formula; system; method; remark; D(0 K) [eV]
breakup of the free negative ion RuFCl2⁻ into RuCl2⁻ and F fragments; -; ωB97M-V//ωB97X-D3(BJ); not checked against measurements; 4.09
gas-phase bond cleavage in SiH3(OAc)⁻ yielding SiH2(OAc) + H⁻; -; ωB97M-V//ωB97X-D3(BJ); "not checked against measurements; the ion is at best metastable"; 2.67
the gas-phase dissociation PbI4⁺ → PbI3 + I⁺; -; ωB97M-V//ωB97X-D3(BJ); not checked against measurements; 2.76
gas-phase dissociation SnH2(iPr)⁺ → SnH2⁺ (as loosely held pieces) + iPr; -; ωB97M-V//ωB97X-D3(BJ); not checked against measurements; 2.20
dissociation of gaseous In(OH)2⁻ into In(OH)⁻ and OH; -; ωB97M-V//ωB97X-D3(BJ); not checked against measurements; 4.08
gas-phase dissociation SiH(NsBu2)⁻ → Si(NsBu2) + H⁻; -; ωB97M-V//ωB97X-D3(BJ); "not checked against measurements; more diffuse functions might bind the anion more"; 2.60
the gas-phase dissociation GeH(OH)3⁺ → GeH(OH)2⁺ + OH; -; ωB97M-V//ωB97X-D3(BJ); not checked against measurements; 1.20
the gas-phase dissociation InMe2(NSi2H6)⁻ → InMe2⁻ + NSi2H6; -; ωB97M-V//ωB97X-D3(BJ); not checked against measurements; 3.32
gas-phase dissociation BH2(NEtMe)⁺ → BH2⁺ + NEtMe; -; ωB97M-V//ωB97X-D3(BJ); not checked against measurements; 4.79
gas-phase dissociation 1-C4F8⁺ → CF3CF2CFCF + F⁺; parent molecule: octafluoro-1-butene; ωB97M-V//ωB97X-D3(BJ); not checked against measurements; 12.70
dissociation of gaseous Sn(SH)2⁻ into Sn(SH)⁻ and SH; -; ωB97M-V//ωB97X-D3(BJ); not checked against measurements; 3.13
the gas-phase dissociation GeCl(NH2)⁺ → GeCl + NH2⁺; -; ωB97M-V//ωB97X-D3(BJ); not checked against measurements; 5.34
Te(SiH3)⁺ formation via neutral loss of SiH3 from Te(SiH3)2⁺ in the gas phase; -; ωB97M-V//ωB97X-D3(BJ); not checked against measurements; 3.03
the gas-phase dissociation IrOF⁻ → IrO + F⁻; -; ωB97M-V//ωB97X-D3(BJ); "not checked against measurements; unsure, as CCSD(T) disagrees; a ground state's spin is unsure"; 4.28
gas-phase dissociation CF3COMe⁻ → CF3CO⁻ + CH3; parent molecule: 1,1,1-trifluoroacetone; ωB97M-V//ωB97X-D3(BJ); not checked against measurements; 2.39
gas-phase dissociation CH2SiH3⁺ (rearranged) → SiH3CH⁺ (rearranged) + H; parent molecule: silylmethyl radical; ωB97M-V//ωB97X-D3(BJ); not checked against measurements; 4.13
gas-phase dissociation GeH3(vinyl)⁺ → GeH2(vinyl) + H⁺; -; ωB97M-V//ωB97X-D3(BJ); not checked against measurements; 7.40
dissociation of gaseous AlCl3(PH3)⁻ into AlCl3⁻ and PH3; -; ωB97M-V//ωB97X-D3(BJ); not checked against measurements; 0.15
gas-phase cleavage of the parent ion CdBr2⁺ into the fragment ion CdBr⁺ and atomic Br; -; ωB97M-V//ωB97X-D3(BJ); not checked against measurements; 1.32
gas-phase dissociation AlMeCl⁺ → AlCl + CH3⁺; -; ωB97M-V//ωB97X-D3(BJ); not checked against measurements; 4.24
gas-phase bond cleavage in CrF3⁻ yielding CrF2 + F⁻; -; ωB97M-V//ωB97X-D3(BJ); not checked against measurements; 3.68
the gas-phase dissociation GaH2⁻ → GaH⁻ + H; -; ωB97M-V//ωB97X-D3(BJ); not checked against measurements; 2.75
gas-phase dissociation MeC≡CMe⁺ → CH3CCCH2 + H⁺; parent molecule: 2-butyne; ωB97M-V//ωB97X-D3(BJ); not checked against measurements; 8.04
gas-phase dissociation TiCpF⁻ → TiF⁻ + Cp; -; ωB97M-V//ωB97X-D3(BJ); "not checked against measurements; a ground state's spin is unsure"; 3.71
loss of a neutral Sc atom from gaseous ScCl⁺ to give Cl⁺; -; ωB97M-V//ωB97X-D3(BJ); not checked against measurements; 11.04
dissociation of gaseous W(CO)2(NO)⁻ into W(CO)2⁻ and NO; -; ωB97M-V//ωB97X-D3(BJ); "not checked against measurements; a ground state's spin is unsure; spin-contaminated"; 3.22
breakup of the free negative ion SeO2Br⁻ into SeO2⁻ and Br fragments; -; ωB97M-V//ωB97X-D3(BJ); not checked against measurements; 2.64
gas-phase dissociation C2F5CN⁻ (much stretched) → C2F5 + CN⁻; parent molecule: pentafluoropropionitrile; ωB97M-V//ωB97X-D3(BJ); not checked against measurements; 1.23
the gas-phase dissociation AlMeI⁺ → AlMe + I⁺; -; ωB97M-V//ωB97X-D3(BJ); not checked against measurements; 5.69
the gas-phase dissociation AlMe2(NiPr2)⁻ → AlMe(NiPr2) + CH3⁻; -; ωB97M-V//ωB97X-D3(BJ); "not checked against measurements; the ion is at best metastable"; 3.31
the gas-phase dissociation SnMe(NMe2)2⁺ → Sn(NMe2)2⁺ + CH3; -; ωB97M-V//ωB97X-D3(BJ); not checked against measurements; 2.01
fragmentation of gas-phase S(OH)2⁺ to OH⁺ and neutral S(OH); -; ωB97M-V//ωB97X-D3(BJ); not checked against measurements; 7.36